[MACE-MPA-0 (machine-learned potential)] MoCu3Se4 in P-43m, P substituting for Se, 1 in 16: substitution energy E_sub = 0.71 eV
[r²SCAN] LaCo2 in P6/mmm, (11-20) surface, 3.9 Å film: surface energy = 1.44 J m⁻²
[optB86b-vdW] LaIrCoSi2 in I-4m2, neutral Si-on-Co antisite, 25-atom cell, from the pure elements (remark: doubtful: it includes the strain energy of another functional's geometry): defect formation energy = 1.33 eV
[r²SCAN] Fe8NiGa3 in P1, close pair: N(E) within ~0.4 eV of E_F = 0.579 states/eV per atom, spin polarization near E_F = -42.41 %, net spin magnetic moment per cell = 42.11 Bohr magnetons, highest spin moment of any atom = 2.832 Bohr magnetons
[r²SCAN+rVV10] TiMnGaC in P-6m2, Si substituting for C, 1 in 8: N(E) within ~0.4 eV of E_F = 0.497 states/eV per atom, spin polarization near E_F = 6.68 %, net spin magnetic moment per cell = 17.42 Bohr magnetons, highest spin moment of any atom = 2.983 Bohr magnetons
[r²SCAN+SOC] PdAu14In in Amm2, neutral H interstitial, 32-atom cell: N(E) within ~0.4 eV of E_F = 0.286 states/eV per atom
[DFT-LDA] monoclinic Sb₂Se₂S in C2/m, No. 12: V/N = 24.7 A^3/atom
[HSE] hexagonal W₂VCN₂ in P6̄m2, No. 187, (112̄0)-oriented surface, 5.7 Å film (remark: doubtful: it includes the strain energy of another functional's geometry): surface energy = 3.46 J m⁻²
[r²SCAN] orthorhombic SnIn₂TeO₈ in Cmmm, No. 65, (100)-oriented surface, 10.0 Å film: work function Φ = 7.35 eV
[GGA-PBEsol] rhombohedral ordered ScSe₀.₅S₀.₅ in R3m, No. 160, (112̄0)-oriented surface, 10.9 Å film: work function Φ = 3.23 eV
[HSE] orthorhombic Au₂Pd₂Ca₇ in Imm2, No. 44, (010)-oriented surface, 7.6 Å film: work function Φ = 2.98 eV
[WC] tetragonal ordered Ba₀.₅Sr₀.₅ in I4₁/amd, No. 141: computed band gap = 0.00 eV